DFT results

r2SCAN+U, at the ground state's structure predicts that tetragonal Ca3Al2Hf2SiO12 (I4_1/acd) has a predicted Ce³⁺ 5d level position below the host CBM of 0.98 eV.